We ran PBEsol + Landauer transport on Cu-decorated Σ3 (112)[11̄0] coherent twin boundary of bcc W (substituting for W, 2.71 solute atoms per nm²) (remark: the same calculation in r2SCAN missed its lab check on pure metals' clean boundaries; may not be converged) and found that its specific resistance added to the clean boundary's is 0.213 fΩ m², its specific resistance is 1.18 fΩ m², its mean electron reflection probability is 52.0 % and its Landauer conductance per area is 0.4419 ×10¹⁵ S/m².